At the HSE06-D3(BJ)//r2SCAN+rVV10 level, the reaction O-H* + MgCp2 → O-Mg(C5H5)* + CpH (first ligand exchange) on OH-terminated amorphous SiO₂ (4.1 OH nm⁻²) (cell area 1.45 nm²) (remark: r2SCAN+rVV10 missed its lab check on barriers; a higher saddle may lie on the way; one patch of a glass that a learned potential made; the reference surface relaxed to a lower form) shows an activation energy from the adsorbed state of 0.20 eV, a relative energy of the TS (separated reactants = 0) of -0.96 eV, a reverse energy barrier from the product state before desorption of 0.62 eV and an overall barrier E_b (biggest climb from any state to a downstream state, up to and including desorption) of 0.70 eV.

According to r2SCAN+rVV10, the etch step (*Si)(*SiH)2SiH + I(g) → (*Si)(*SiH)2Si• + HI(g) (I• taking H) on Si(110), with one H on each top Si atom (1.25 nm² cell) (remark: this method missed its lab check on barriers; a barrierless path may exist; no saddle was found; semilocal DFT tends to lower or remove radicals' barriers) has an activation energy from the adsorbed state of 0.56 eV.

At the HSE06-D3(BJ)//r2SCAN+rVV10 with a ωB97M-V cluster correction level, the reaction SiF4(g) → SiF3* + F* (dissociative adsorption) at two bonded surface atoms (bare Ge and bare Ge) on Ge(110) surface with its remaining dangling bonds terminated by H (1.36 nm² supercell) (remark: r2SCAN+rVV10 missed its lab check on barriers; a higher saddle may lie on the way) shows an activation energy from the adsorbed state of 0.78 eV, a saddle-point energy relative to the separated reactants of 0.50 eV, a ΔE‡_rev of 1.12 eV and a maximum uphill energy along the reaction pathway, from any state to any later one of 0.78 eV.